Computed values

WMoCu2Al8 [P312], Zn substituting for Al (next to 6 Al, 3 Cu and 3 W), 1 in 24 / HSEsol / near-Fermi-level density of states (DOS, window half-width ≈ 0.4 eV) 0.393 states/eV per atom
Ag2Au2Sr [I4/mmm], (1 0 0) slab, 8.3 Å thick / optB88-vdW (remark: doubtful: it includes the strain energy of another functional's geometry) / γ_surf 0.99 J/m^2
PtS2 [R-3m] / r²SCAN+D3(BJ) (remark: doubtful) / conduction-band effective mass 0.50 m0
TiAg4Te4 [I-42m], Bi_Ti, substitution level 1/4 / GAM / ΔE_sub 1.56 eV
Co, (0001)-oriented slab, roughly 10 angstroms thick / DFT (LDA) / net magnetization 1.60 Bohr magnetons per atom
CoCaSb2 [P4/nmm] / MGGAC / near-Fermi-level density of states (DOS, window half-width ≈ 0.2 eV) 0.524 states/eV per atom / degree of spin polarisation around EF -17.06 % / largest atomic spin magnetic moment 1.436 μ_B
PtRh3 [I4/mmm], (1 0 0) slab, 5.7 Å thick / DFT-r2SCAN / electron work function 5.14 eV
M-type GdTaO4 [C2/c], (010) surface, 5.5 Å film / HSE12 / calculated energy band gap 6.14 eV
AlIn2As3 [Pm], Sn_Al (site 1 of 2), substitution level 1/4 / LAK (remark: doubtful: it includes the strain energy of another functional's geometry) / ΔE_sub 1.59 eV
In2B2As3Sb [Cm], (0 1 0) slab, 3.7 Å thick / EV93 / ionization potential 4.54 eV
AlInAsSb [Cm], neutral V_In (next to 3 As and 1 Sb), 32 atoms per supercell, pure elements as reference / BEEF-vdW (remark: doubtful: it includes the strain energy of another functional's geometry) / E_f 2.14 eV
LiSrAs [Pnma], (010) surface, 11.2 Å film / BEEF-vdW (remark: doubtful: it includes the strain energy of another functional's geometry) / γ_surf 0.71 J/m^2